With DFT (PBEsol), we obtain for a neutral Sn vacancy (site 1 of 3) in La2Ni3IrSn4 (P-4m2) (30-atom cell, from the pure elements) a defect formation energy of 2.64 eV.
With r2SCAN meta-GGA, we obtain for a H_O center (site 2 of 8) in strontium calcium hafnium oxide (Sr3CaHf4O12) (#6) (1 in 24) a lattice constant a of 5.729 Å, a lattice constant b of 8.127 Å, a lattice constant c of 5.780 Å, a mean distance from the doped site to its 2 nearest neighbours of 2.159 Å and a change in volume per atom of 0.223 %.
With rMS-RPBEl, we obtain for silver gallium telluride (#160) a density of states within about 0.2 eV of the Fermi level of 0.235 states/eV per atom and a mean Fermi velocity of 3.258 10⁵ m/s.
With DFT-LDA, we obtain for an Al_Se center (3-fold site) in Bi2Se3O10 (#15) (1 in 6) (remark: doubtful: it includes the strain energy of another functional's geometry) a substitution energy of -2.79 eV.
Calculations on Li5SbO5 (#12) with SCAN (remark: doubtful: it includes the strain energy of another functional's geometry) yield an energy of formation of -2.10 eV/atom.
Calculations on a (110) slab of Ni-Cu-Al compound NiCu4Al5 (#123) (8.3 Å film) with r2SCAN meta-GGA yield a surface energy of 1.10 J/m2.
With MS1, we obtain for a slab model of the (100) surface of Mg-La-Y compound MgLaY (about 8 Å thick, with Cd for the outermost Mg) a calculated band gap of 0.00 eV.
With r2SCAN+SOC, we obtain for a (001) slab of Ti-Nb compound Ti8Nb (#139) (8.0 Å film) a work function of 4.04 eV.
With DFT-LDA, we obtain for sodium rhodium sulfide (NaRhS2) (#164) a hole mass (harmonic mean over directions) of 1.288 m_e.
With r2SCAN meta-GGA, we obtain for a (101) slab of lanthanum tin oxide (La6Sn3O2) (#139) (14.3 Å film) a work function of 2.12 eV.
Calculations on a (11-20) slab of tantalum tungsten nitride (Ta2WN3) (#187) (5.8 Å film) with r2SCAN meta-GGA yield a surface energy of 2.73 J/m2.
Calculations on a Si_C center in niobium aluminum tin carbide (Nb4AlSnC2) (#187) (1 in 8) with DFT (PBEsol) yield a density of states within about 0.4 eV of the Fermi level of 0.477 states/eV per atom.
With HSE06 hybrid DFT, we obtain for a Vac_Mg^{0} center in magnesium actinium oxide (MgAc2O4) (#139) (35-atom cell) a calculated widest gap near the Fermi level of 2.760 eV, a calculated gap between filled and empty levels of 0.000 eV, a net spin moment of the cell of 2 μB and a largest spin moment on one atom of 0.342 μB.
With HSE06 hybrid DFT, we obtain for a slab model of the (001) surface of calcium iridate (about 10 Å thick) a density of states within about 0.2 eV of the Fermi level of 0.350 states/eV per atom.
With SCAN+rVV10, we obtain for lanthanum rhodium cobalt arsenide (La2RhCo3As4) (#21) a density of states within about 0.4 eV of the Fermi level of 0.559 states/eV per atom, a spin polarisation near the Fermi level of -0.64 % and a largest spin moment on one atom of 1.379 μB.
Calculations on the (001) surface of La2NiAgZn (P21/m) (20.7 Å film) with DFT (PBEsol) yield a density of states within about 0.2 eV of the Fermi level of 0.787 states/eV per atom.
Calculations on Be2SnGeP4(100) surface (#82) (13.2 Å film) with DFT (PBEsol) (remark: doubtful: the gap is so narrow that the bands may be crossed or inverted) yield a calculated band gap of 0.14 eV.
With OFR2, we obtain for a Vac_Rh^{0} center in ytterbium rhodium silicide (#139) (25-atom cell) (remark: doubtful) a density of states within about 0.4 eV of the Fermi level of 0.398 states/eV per atom.
With PET-OMAD-S (machine-learned potential), we obtain for a Vac_In^{0} center (site 1 of 3) in indium aluminum antimonide (In5AlSb6) (#115) (24-atom cell, from the pure elements) a defect formation energy of 2.21 eV.
Calculations on a Vac_Ir^{0} center (site 2 of 2) in Mn-Ir compound MnIr3 (#139) (32-atom cell) with SOGGA yield a density of states within about 0.4 eV of the Fermi level of 0.954 states/eV per atom, a net spin moment of the cell of 0.001 μB and a largest spin moment on one atom of 2.923 μB.
With MGGAC, we obtain for a Si_N center (site 3 of 8) in indium aluminum nitride (InAlN2) (#6) (1 in 16) a net spin moment of the cell of 1.002 μB and a largest spin moment on one atom of 0.208 μB.
With HSE06 hybrid DFT, we obtain for a slab model of the (10-11) surface of Mn-Sn compound Mn3Sn2 (about 9 Å thick) (remark: not the ground state; doubtful: the result may owe much to the strain of another method's geometry) a density of states within about 0.2 eV of the Fermi level of 0.382 states/eV per atom, a spin polarisation near the Fermi level of -20.52 % and a largest spin moment on one atom of 3.664 μB.
With r2SCAN meta-GGA, we obtain for the (100) surface of WAlO4 (Cmmm) (15.9 Å film) a density of states within about 0.2 eV of the Fermi level of 0.099 states/eV per atom.
With HSE06 hybrid DFT, we obtain for a Vac_Pd^{0} center in cesium rubidium palladium sulfide (CsRbPdS2) (#44) (35-atom cell, from the pure elements) (remark: doubtful: it includes the strain energy of another functional's geometry) a defect formation energy of 3.13 eV.
Calculations on cobalt phosphoselenide (#29) with DSH yield a calculated widest gap near the Fermi level of 1.965 eV and a calculated gap between filled and empty levels of 1.965 eV.
Calculations on the (010) surface of TaRh6Pt5 (Cmmm) (17.4 Å film) with r2SCAN meta-GGA yield a work function of 5.17 eV.
Calculations on a W_V center (12-fold site) in vanadium antimonide (V5Sb4) (#87) (1 in 15) with OFR2 yield a density of states within about 0.4 eV of the Fermi level of 0.716 states/eV per atom.
Calculations on CdZn4SSe4(100) surface (#119) (4.0 Å film) with DFT (PBEsol) yield an ionization energy of 5.57 eV.
Calculations on an Ag_Pt center (10-fold site) in molybdenum platinum silicide (MoPt2Si3) (#26) (1 in 8) with DFT (PBEsol) yield a density of states within about 0.4 eV of the Fermi level of 0.249 states/eV per atom.
With HISS, we obtain for Rb2VCl3F(100) surface (#71) (10.5 Å film) (remark: not the ground state) a net moment of 0.43 μB/atom.
Calculations on Y6SbP2S3 (#12) with MACE-MPA-0 (machine-learned potential) yield an energy of formation of -1.75 eV/atom.
With PBEsol+D3(BJ), we obtain for a (100) slab of potassium magnesium tin telluride (K2MgSnTe4) (#121) (17.1 Å film) an electron affinity of 4.32 eV.